DFT results

With DFT (PBEsol), we obtain for the band of the antisymmetric Si-C stretch of CH3 bonded to Si (mixed with the rock of CH3 bonded to Si; skeletal bend at Si bonded to two C, N and O; one mode per cell) at the reacting site after the step O-H* + SiMe3(NC4H8) → O-SiMe2(NC4H8)* + CH4 on Q³ α-cristobalite SiO2(101) surface (4.9 SiOH nm⁻²) (simulation cell of 1.6 nm²) (remark: not checked against measurements; the product may have lower forms) an out-of-plane IR intensity per cell of 2.2 km/mol.